Computed values

CoFe2Ni (P4mm) by PET-OMat-S (machine-learned potential) → lowest optical phonon at the zone centre (negative if imaginary) 118.6 cm⁻¹
rhombohedral SnPbSbCl (R3m), +2% equibiaxial strain in (0001) by DFT-PBEsol → lowest optical phonon at the zone centre (negative if imaginary) 52.36 cm⁻¹